formula; case; functional; remark; adsorption energy before reaction (negative if bound) [eV]; reaction energy (from the separated reactants to the separated products) [eV]; reaction energy (from the separated reactants to the adsorbed products, before desorption) [eV]; desorption energy of the gaseous product [eV]
α-cristobalite SiO2(101) with a single-silanol surface concentration of 4.9 × 10¹⁴ cm⁻²; "reaction O-GeMe3* + H → O-GeMe2* + CH4 (ligand's removal by a hydrogen atom; following O-H* + GeMe4 → O-GeMe3* + CH4; the grafted Ge is bonded to one O of the surface), lateral cell size 1.63 nm²"; HSE06-D3(BJ)//r2SCAN+rVV10 with a CCSD(T) cluster correction; not checked against measurements; 0.00; -1.04; -1.22; 0.18